Relaxed structures from a DFT study of Re on Al's site in AlN (P63mc)

They can include metastable forms, forms that only their symmetry keeps from distorting, and reference structures, such as a clean host or a free molecule. Many lattices were held, and may come from another functional. Learned potentials proposed many of the starting structures, and made any amorphous part.

A supercell with the defect (79 Al, 80 N and 1 Re atoms, charge -1, net moment 1 μB), relaxed in HSE06:
160
Lattice="-12.4285 0 0 6.2142 -5.3817 9.9579 -1.5536 13.4542 0" pbc="T T T"
Al -12.394 1.85 0.024
Al -3.141 1.853 0.025
Al -10.854 4.501 0.004
Al -7.771 4.48 0
Al -4.678 4.501 0.001
Al -12.416 7.152 0.004
Al -6.23 7.158 0.004
Al -4.671 9.815 0.016
Al -1.544 9.814 0.017
Al -12.407 12.551 0.014
Al -9.322 12.559 0.003
Al -6.237 12.552 0.015
N -1.554 -0.88 1.839
N -10.864 -0.892 1.907
N -7.768 -0.894 1.904
N -4.672 -0.89 1.907
N -9.317 1.794 1.897
N -6.219 1.796 1.899
N -3.123 1.813 1.915
N 0.016 1.813 1.913
N -10.866 4.493 1.908
N -7.769 4.486 1.903
N -4.668 4.488 1.904
N -1.554 4.483 1.899
N -9.318 7.176 1.902
N -6.222 7.166 1.908
N -3.109 7.165 1.902
N 0.007 7.163 1.908
N -4.661 9.845 1.91
N -1.554 9.844 1.911
N -10.873 9.863 1.904
N -7.77 9.865 1.904
Al -1.553 0.883 2.435
Al -4.635 11.672 2.424
Al -1.579 11.672 2.424
Al -10.874 0.897 2.49
Al -7.768 0.897 2.491
Al -4.661 0.899 2.491
Al -9.32 3.585 2.49
Al -6.215 3.588 2.491
Al -3.109 3.597 2.498
Al 0.002 3.597 2.495
Al -10.865 6.282 2.505
Al -7.774 6.279 2.504
Al -4.664 6.278 2.494
Al -1.553 6.275 2.489
Al -9.32 8.968 2.496
Al -6.215 8.967 2.489
Al -3.108 8.963 2.494
Al 0.001 8.966 2.489
Al -10.875 11.661 2.488
Al -7.767 11.662 2.489
N -9.32 -1.791 4.386
N -6.216 -1.79 4.386
N -3.104 -1.793 4.358
N -0.003 -1.793 4.359
N -7.767 0.898 4.392
N -4.662 0.902 4.39
N -1.554 0.901 4.365
N 1.555 0.9 4.389
N -9.32 3.583 4.384
N -6.214 3.588 4.389
N -3.107 3.597 4.397
N -0.001 3.596 4.391
N -7.777 6.282 4.408
N -4.662 6.278 4.392
N -1.553 6.279 4.389
N 1.565 6.285 4.41
N -9.32 8.965 4.402
N -6.215 8.968 4.384
N -3.107 8.964 4.393
N 0 8.968 4.384
Al -1.554 -0.896 4.948
Al -7.768 -0.898 4.98
Al -4.652 -0.899 4.961
Al 1.545 -0.9 4.961
Al -9.322 1.791 4.982
Al -6.214 1.793 4.981
Al -3.101 1.794 4.965
Al -0.006 1.793 4.964
Al -7.77 4.479 4.981
Al -4.664 4.486 4.987
Al -1.551 4.488 4.986
Al 1.557 4.48 4.981
Al -9.321 7.181 5.031
Al -6.214 7.179 4.982
Al -3.107 7.174 4.982
Al -0.001 7.179 4.981
Al -7.761 9.871 4.973
Al -4.661 9.873 4.964
Al -1.554 9.872 4.964
Al 1.547 9.87 4.972
N -6.196 -3.572 6.857
N -3.108 -3.588 6.871
N 0.001 -3.588 6.871
N 3.09 -3.572 6.857
N -7.767 -0.9 6.882
N -4.652 -0.894 6.865
N -1.555 -0.899 6.861
N 1.546 -0.895 6.865
N -6.213 1.788 6.879
N -3.104 1.796 6.871
N -0.005 1.79 6.868
N 3.107 1.786 6.88
N -7.77 4.464 6.865
N -4.664 4.483 6.886
N -1.551 4.486 6.885
N 1.557 4.465 6.865
N -6.205 7.178 6.869
N -3.108 7.173 6.878
N -0.008 7.18 6.868
N -9.321 7.187 6.96
Al -6.204 -1.788 7.47
Al -3.105 -1.795 7.458
Al -0.003 -1.794 7.457
Al 3.098 -1.788 7.468
Al -7.767 0.894 7.471
Al -4.654 0.896 7.462
Al -1.554 0.893 7.458
Al 1.547 0.896 7.461
Al -6.217 3.581 7.482
Al -3.106 3.588 7.471
Al 0.002 3.582 7.476
Al 3.107 3.586 7.473
Al -7.736 6.251 7.495
Al -4.661 6.281 7.478
Al -1.553 6.282 7.477
Al 1.522 6.252 7.494
Al -6.221 8.966 7.467
Al -3.107 8.97 7.459
Al 0.008 8.967 7.467
Al 3.108 9.039 7.475
N 4.661 -4.155 9.319
N -7.566 6.121 9.335
N 1.351 6.124 9.335
N -4.655 -4.481 9.37
N -1.553 -4.483 9.364
N 1.55 -4.48 9.371
N -3.102 -1.796 9.365
N -0.006 -1.792 9.364
N -6.18 -1.745 9.368
N 3.076 -1.745 9.366
N -4.642 0.898 9.364
N -1.562 0.884 9.363
N 1.541 0.901 9.365
N 4.664 0.891 9.372
N -6.193 3.541 9.377
N -0.023 3.544 9.374
N -3.105 3.587 9.37
N 3.106 3.559 9.369
N -4.636 6.277 9.373
N -1.579 6.279 9.373
Re 3.108 7.267 9.521
Al -3.103 -3.59 9.954
Al -0.004 -3.587 9.954
Al 4.662 -0.905 9.952
Al -3.102 1.798 9.957
Al 3.105 1.777 9.956
Al -4.664 4.481 9.956
Al -1.55 4.485 9.956
